Calculated properties

Formula; Symmetry; Case; Theory; Result
TaNiO4; I4_1md; -; PBEsol+DMFT; "long-time d-shell moment in the paramagnet (maximum over sites) 0.932 Bohr magnetons; maximum instantaneous local moment of a d shell 1.362 Bohr magnetons"
LaCoSnN; P4/nmm; -; PBEsol+DMFT; "long-time d-shell moment in the paramagnet (maximum over sites) 0.422 Bohr magnetons; maximum instantaneous local moment of a d shell 1.415 Bohr magnetons; ratio of the quasiparticle effective mass to the band mass 1.653"
Ti4C2O; C2/m; (001) slab, 4.6-Å-thick slab; PBEsol+DMFT; "long-time d-shell moment in the paramagnet (maximum over sites) 0.139 Bohr magnetons; maximum instantaneous local moment of a d shell 1.542 Bohr magnetons; ratio of the quasiparticle effective mass to the band mass 1.184"
hexagonal Mn3Ge; -; -; PBEsol+DMFT; "long-time d-shell moment in the paramagnet (maximum over sites) 3.069 Bohr magnetons; maximum instantaneous local moment of a d shell 3.357 Bohr magnetons"
Fe4NbTi; P-3m1; (10-10) slab, 4.0-Å-thick slab; PBEsol+DMFT; "long-time d-shell moment in the paramagnet (maximum over sites) 1.522 Bohr magnetons; maximum instantaneous local moment of a d shell 2.263 Bohr magnetons; ratio of the quasiparticle effective mass to the band mass 2.340"
BiNiLaBaO6; Cm; P_{Bi}, 1 out of 4; PBEsol+DMFT; "long-time d-shell moment in the paramagnet (maximum over sites) 1.826 Bohr magnetons; maximum instantaneous local moment of a d shell 1.880 Bohr magnetons"
α-VSr2O4; I4/mmm; Cr_{V}, 1 out of 5; PBEsol+DMFT; "long-time d-shell moment in the paramagnet (maximum over sites) 2.819 Bohr magnetons; maximum instantaneous local moment of a d shell 3.006 Bohr magnetons"
L12 Fe3Ga; Pm-3m; Cu substituting for Ga, 1 in 8; PBEsol+DMFT; "long-time d-shell moment in the paramagnet (maximum over sites) 1.666 Bohr magnetons; maximum instantaneous local moment of a d shell 2.269 Bohr magnetons"